DFT results

compound  case  functional  remark  result
Ge (Fd-3m) with Pb on 1.56% of the Ge sites (6.8×10²⁰ cm⁻³)  periodic array of neutral dopants, at the undoped r2SCAN lattice, no spin-orbit coupling, conduction band edge taken at L  HSE06 on r²SCAN geometries  not checked against measurements  CBM-referenced Gamma-valley energy of the dopant-free host -0.042 eV; Δ(E_Γ − E_c) of the Γ conduction valley on doping 0.010 eV; conduction valley offset ΔE_Δ from the band edge at k/k_X = 0.81 in the undoped crystal 0.322 eV; doped-minus-undoped energy of the conduction valley at fraction 0.81 along Γ–X, each referenced to its own band edge -0.006 eV
Ge (Fd-3m) with C on 1.56% of the Ge sites (6.8×10²⁰ cm⁻³)  periodic array of neutral dopants, at the undoped r2SCAN lattice, no spin-orbit coupling, conduction band edge taken at L  HSE06 on r²SCAN geometries  not checked against measurements  CBM-referenced Gamma-valley energy of the dopant-free host -0.043 eV; conduction valley offset ΔE_Δ from the band edge at k/k_X = 0.81 in the undoped crystal 0.323 eV; doped-minus-undoped energy of the conduction valley at fraction 0.81 along Γ–X, each referenced to its own band edge 0.042 eV